Relaxed structures from a DFT study of an O vacancy near the interface of HfO2 on Ga-terminated GaAs(001)

They can include metastable forms and reference structures, such as a clean host or a free molecule. Learned potentials proposed many of the starting structures, and made any amorphous part.

A periodic cell (As80Ga96H4Hf76O173, charge -2), relaxed in HSE06:
429
Lattice="11.3358 11.3358 0 -11.3358 11.3358 0 0.2078 -0.655 27.7449" pbc="T T T"
Ga 5.491 8.321 0.246
Ga -7.937 10.889 0.246
Ga 3.364 10.855 0.234
Ga 8.313 11.699 0.246
Ga -5.83 8.281 0.305
Ga -0.233 3.057 0.367
Ga -0.363 14.317 0.4
Ga 2.759 5.388 0.502
Ga 5.925 14.017 0.452
Ga 2.478 16.842 0.48
Ga 0.537 8.032 0.598
Ga -6.413 15.011 0.597
Ga 0.409 19.493 0.603
Ga -2.61 5.567 0.769
Ga -2.686 16.914 0.791
As 7.195 9.784 1.54
As -4.112 9.646 1.561
As -6.861 12.641 1.592
As -1.601 12.597 1.611
As -1.379 1.377 1.748
As 4.348 12.624 1.675
As 4.219 6.989 1.839
As -9.657 9.822 1.774
As 1.665 9.818 1.769
As 4.171 18.173 1.772
As 1.382 4.032 1.907
As -4.165 4.153 1.945
As 1.291 15.357 1.899
As -4.242 15.466 1.862
As -1.167 7.006 2.021
As -1.223 18.375 2.014
Ga -5.509 11.113 3.01
Ga 0.016 11.273 2.986
Ga -11.202 11.241 3.094
Ga 5.811 11.184 3.084
Ga -8.375 13.887 3.101
Ga -2.774 8.44 3.193
Ga 8.588 8.532 3.183
Ga -2.796 14.02 3.194
Ga 2.889 13.984 3.162
Ga 5.683 16.914 3.235
Ga -5.58 16.967 3.216
Ga -2.723 2.722 3.293
Ga 2.932 8.422 3.302
Ga 2.901 19.662 3.26
Ga 0.137 5.514 3.387
Ga 0.073 16.864 3.396
As -7.024 15.456 4.543
As -4.174 6.97 4.617
As 7.174 7.062 4.609
As -6.966 9.788 4.566
As -1.31 9.858 4.558
As 4.377 9.863 4.625
As -9.827 12.602 4.603
As -4.197 12.57 4.569
As 1.445 12.588 4.551
As 7.17 12.601 4.609
As 4.294 15.437 4.606
As -1.291 21.219 4.598
As -1.338 4.121 4.734
As 1.554 6.98 4.722
As -1.409 15.434 4.678
As 1.52 18.291 4.729
Ga -5.583 8.397 6.018
Ga 0.069 8.425 6.017
Ga 5.761 8.433 6.044
Ga -8.408 11.17 6
Ga -2.735 11.24 6
Ga 2.891 11.229 6.012
Ga 8.617 11.249 6.045
Ga -5.589 14.046 5.955
Ga 0.077 14.029 6.011
Ga 5.753 14.044 6.01
Ga -2.798 16.916 6.034
Ga 0.071 19.752 6.045
Ga 0.121 2.682 6.051
Ga 2.974 5.523 6.051
Ga -2.795 5.554 6.07
Ga 2.942 16.864 6.086
As 1.526 4.119 7.443
As -1.352 6.997 7.43
As -4.159 9.817 7.416
As 7.182 9.837 7.449
As -6.992 12.631 7.391
As 4.327 12.645 7.42
As 1.495 15.437 7.438
As -1.357 18.325 7.436
As -1.311 1.31 7.493
As -4.189 4.122 7.493
As -6.976 6.975 7.476
As 4.363 6.985 7.466
As -9.833 9.803 7.485
As 1.491 9.814 7.473
As -1.328 12.638 7.462
As -4.197 15.469 7.452
Ga 2.973 2.717 8.823
Ga 0.078 5.55 8.799
Ga -2.773 8.404 8.838
Ga 8.567 8.401 8.85
Ga -5.575 11.241 8.823
Ga 5.751 11.25 8.847
Ga 2.955 14.07 8.84
Ga 0.072 16.879 8.806
Ga 0.087 -0.114 8.915
Ga -2.732 2.721 8.907
Ga -5.58 5.574 8.916
Ga 5.762 5.575 8.897
Ga -8.413 8.377 8.897
Ga 2.918 8.386 8.883
Ga 0.072 11.232 8.901
Ga -2.74 14.065 8.872
As 1.488 6.908 10.248
As 1.576 1.331 10.258
As 4.332 4.141 10.289
As -1.311 4.185 10.293
As -4.158 7.024 10.312
As 7.175 7.018 10.311
As -6.966 9.834 10.277
As -1.409 9.817 10.279
As 4.359 9.834 10.281
As 9.934 9.811 10.288
As -4.171 12.633 10.282
As 7.161 12.633 10.303
As 1.563 12.665 10.259
As -1.319 15.511 10.287
As 4.325 15.479 10.304
As 1.491 18.231 10.253
Ga 0.211 2.796 11.635
Ga 0.005 8.318 11.574
Ga 0.203 14.131 11.639
Ga 0.012 19.645 11.576
Ga 2.885 5.513 11.729
Ga -2.729 5.618 11.71
Ga -5.565 8.458 11.745
Ga 5.766 8.455 11.739
Ga -8.362 11.266 11.696
Ga 2.963 11.268 11.699
Ga -5.562 14.074 11.687
Ga 5.766 14.076 11.701
Ga 2.887 16.85 11.747
Ga -2.728 16.947 11.705
Ga -2.859 11.171 11.77
Ga 8.479 11.163 11.776
As -1.244 1.343 12.891
As -9.827 9.695 12.859
As 1.499 9.701 12.864
As -1.248 12.679 12.898
As -6.998 6.994 13.05
As 4.33 6.993 13.04
As -4.163 4.225 13.123
As -4.158 15.554 13.118
As -1.379 7.024 13.179
As -6.955 12.713 13.17
As 4.372 12.712 13.178
As -1.373 18.349 13.174
As 1.512 4.122 13.263
As -4.279 9.807 13.347
As 7.055 9.799 13.341
As 1.512 15.451 13.271
Ga -0.178 10.88 14.077
Ga 11.161 10.873 14.062
Ga -2.731 2.635 14.247
Ga -2.728 13.972 14.261
Ga 2.785 8.293 14.386
Ga 2.791 19.63 14.39
Ga 5.582 5.499 14.478
Ga 0.267 5.85 14.518
Ga 5.582 16.837 14.5
Ga 0.273 17.184 14.52
Ga 3.269 3.003 14.64
Ga -2.647 8.509 14.715
Ga 8.691 8.502 14.698
Ga -5.324 11.677 14.686
Ga 6.013 11.669 14.677
Ga 3.27 14.34 14.657
O -3.736 12.606 14.925
O 7.604 12.596 14.906
O -1.53 9.962 14.967
O 9.809 9.953 14.951
O 1.645 6.983 15.086
O 1.657 18.31 15.088
O 4.298 4.404 15.305
O 4.297 15.741 15.324
H -7.968 9.271 15.445
H 3.365 9.277 15.436
O -10.78 11.212 15.726
O 0.552 11.228 15.741
O -2.303 2.985 16.042
O -2.292 14.316 16.057
O -5.389 6.099 16.21
O 5.943 6.105 16.185
O -8.22 13.377 16.162
O 3.122 13.382 16.181
O -0.261 5.453 16.27
O -0.252 16.786 16.275
O -3.117 7.812 16.394
O 8.227 7.803 16.375
O -0.423 8.135 16.503
O -5.514 12.193 16.482
O 5.826 12.193 16.469
O -0.413 19.465 16.495
O 5.499 9.122 16.827
O -5.835 9.121 16.862
Hf -0.859 10.198 16.966
Hf 10.478 10.189 16.951
Hf -9.683 12.267 17.008
Hf 1.651 12.275 17.031
Hf -3.509 12.8 17.032
Hf 7.83 12.796 17.013
O 0.761 2.779 17.121
O 0.777 14.124 17.139
Hf 1.436 18.362 17.15
Hf 1.424 7.034 17.15
O 3.487 7.278 17.178
O -8.019 11.127 17.159
O 3.315 11.136 17.161
O 8.76 11.148 17.204
O -2.578 11.155 17.221
O 3.497 18.606 17.196
Hf -0.94 3.832 17.287
Hf 4.234 5.266 17.256
Hf -0.927 15.166 17.295
Hf 4.237 16.598 17.281
Hf -4.941 7.577 17.535
Hf 6.398 7.583 17.508
O 2.206 5.15 17.611
O 2.209 16.485 17.648
O 1.703 9.001 17.796
O 1.711 20.323 17.802
Hf -1.602 7.336 17.895
Hf -7.535 9.348 17.904
Hf 3.801 9.346 17.874
Hf 4.55 12.728 17.946
Hf -1.596 18.664 17.881
Hf -6.793 12.718 17.958
O 0.04 0.29 18.177
O 0.033 11.641 18.195
O -2.074 5.319 18.317
O -7.259 14.816 18.255
O 4.077 14.815 18.281
O -2.061 16.651 18.313
O -2.168 2.338 18.553
O 6.552 13.307 18.629
O -2.179 13.683 18.582
O -5.985 6.052 18.742
O 5.35 6.068 18.708
O -1.031 9.165 18.747
O -4.793 13.29 18.654
O -1.03 20.492 18.737
Hf 1.984 3.559 18.829
O 0.21 6.948 18.861
O -3.411 7.794 18.926
O 7.927 7.804 18.899
O -8.855 12.873 18.931
Hf 1.996 14.898 18.877
O 0.217 18.282 18.857
O 2.483 12.875 18.959
O -0.073 3.859 19.184
O -6.441 11.142 19.168
O 4.912 11.161 19.154
O -0.069 15.184 19.203
O 5.027 8.457 19.346
O -6.307 8.435 19.378
Hf 0.891 8.97 19.679
Hf 0.884 20.283 19.676
Hf -0.738 1.136 19.84
Hf -0.745 12.484 19.866
O -8.618 10.056 20.049
O 2.718 10.081 20.046
O 2.528 7.337 20.058
O 2.542 18.66 20.096
Hf -1.711 4.712 20.204
Hf -1.706 16.042 20.202
Hf -3.687 13.46 20.318
Hf 7.667 13.467 20.294
O 8.84 11.794 20.42
O 2.286 4.597 20.549
Hf 4.506 6.765 20.529
O -2.506 11.803 20.451
Hf -6.81 6.741 20.575
O 2.297 15.933 20.603
O 0.217 10.751 20.676
O 0.23 22.075 20.666
Hf 7.94 8.06 20.843
Hf -6.452 9.967 20.808
Hf 4.878 9.994 20.789
O -3.619 15.462 20.81
O -3.614 4.117 20.856
Hf -3.402 8.036 20.873
O 0.802 1.867 21.044
O -1.595 2.749 21.065
O -2.064 6.528 21.128
O 0.796 13.22 21.063
O -1.607 14.093 21.105
O -2.078 17.864 21.107
Hf -9.05 11.738 21.157
Hf 2.293 11.767 21.16
O 5.046 4.777 21.273
O 6.442 6.836 21.327
O -4.545 9.693 21.258
O 6.784 9.705 21.264
O 5.048 16.088 21.34
O -4.878 6.791 21.372
O -0.173 5.087 21.538
Hf 1.449 6.389 21.503
O 0.461 8.183 21.526
Hf 1.461 17.725 21.532
O 0.444 19.504 21.526
O 9.255 9.395 21.628
O -0.181 16.435 21.557
O -2.083 9.381 21.659
O -7.819 13.493 21.667
O 3.476 13.525 21.739
O -4.626 12.47 21.803
O 6.761 12.507 21.793
O 4.375 8.358 21.938
O -6.918 8.337 21.991
O -7.202 11.236 22.141
O 4.159 11.279 22.122
Hf 3.42 4.047 22.181
Hf -3.264 10.943 22.284
Hf 8.077 10.963 22.264
Hf 3.411 15.407 22.274
Hf -0.066 3.133 22.437
O 3.241 6.213 22.407
Hf -4.636 16.356 22.391
Hf -4.639 4.959 22.471
Hf -0.067 14.477 22.471
O 3.243 17.556 22.463
Hf -0.264 21.189 22.639
Hf -0.26 9.853 22.651
O -9.715 10.731 22.767
O 1.631 10.741 22.752
Hf -1.289 6.311 23.126
Hf -1.294 17.661 23.109
O 1.664 3.864 23.188
O -1.457 11.496 23.2
O 9.895 11.496 23.17
O 1.639 15.235 23.244
O -3.35 17.656 23.335
O -3.356 6.284 23.371
Hf -6.606 12.776 23.355
Hf 4.689 12.796 23.418
O -4.891 14.453 23.448
O -1.444 4.232 23.517
O 0.704 6.418 23.529
O 6.349 14.378 23.581
O -1.419 15.594 23.571
O 0.693 17.787 23.551
O -1.227 19.671 23.741
Hf 4.13 7.677 23.84
O -1.191 8.32 23.771
Hf -7.15 7.656 23.904
O 0.31 1.967 24
O 5.59 5.652 24.024
O -3.765 10.243 24.05
O 0.317 13.322 24.036
O 3.968 3.388 24.106
O -5.765 5.637 24.076
O 7.6 10.295 24.059
O 3.904 14.742 24.223
O 4.342 9.796 24.41
O -6.959 9.803 24.468
O -8.334 12.435 24.469
O 2.965 12.449 24.505
O 6.005 8.014 24.585
O 2.293 8.307 24.55
O 2.326 19.64 24.565
O -5.305 7.994 24.691
Hf -8.9 10.382 24.735
Hf 2.396 10.381 24.727
O 0.211 10.235 24.773
O -5.39 12.137 24.841
O 0.172 21.557 24.789
O 5.869 12.062 24.873
Hf 1.938 2.885 25.034
Hf 1.908 14.251 25.106
Hf -0.779 0.7 25.151
O 3.353 6.165 25.171
Hf -0.796 12.04 25.179
Hf -4.219 13.828 25.205
O -2.207 2.135 25.293
O -1.676 6.239 25.286
Hf -3.916 6.532 25.34
Hf 6.142 9.876 25.297
Hf 7.122 13.69 25.343
O 3.364 17.481 25.265
O -1.684 17.653 25.293
Hf -3.948 17.902 25.291
Hf 1.408 6.5 25.45
Hf -5.148 9.886 25.371
O -2.232 13.484 25.389
Hf 1.416 17.912 25.446
O -3.57 4.378 25.512
O 0.59 4.544 25.53
O -3.542 15.797 25.472
Hf -1.474 4.209 25.556
Hf 4.722 4.74 25.624
Hf -1.463 15.62 25.609
O 0.62 15.922 25.589
Hf -1.417 20.118 25.647
Hf -1.35 8.772 25.686
Hf 4.757 16.043 25.725
O -3.256 8.323 26.125
O 7.995 8.373 26.108
O 0.519 1.783 26.435
O -1.681 10.638 26.434
O 3.033 3.864 26.489
O 9.576 10.666 26.474
O 0.5 13.14 26.467
O -5.6 14.457 26.491
O 0.166 7.838 26.591
O -8.833 10.636 26.639
O 2.502 10.648 26.634
O 0.111 19.258 26.575
O -5.457 6.195 26.742
O 5.844 6.253 26.686
O 5.734 14.401 26.664
O 3.09 15.209 26.667
O -6.303 9.187 27.214
O 5.083 9.277 27.18
O 7.315 12.264 27.222
H -3.063 5.896 27.478
O 1.884 6.165 27.529
H -3.066 17.263 27.465
O 1.757 17.618 27.541
O -1.295 3.704 27.563
Ga -3.226 11.014 27.643
O -1.3 15.088 27.594
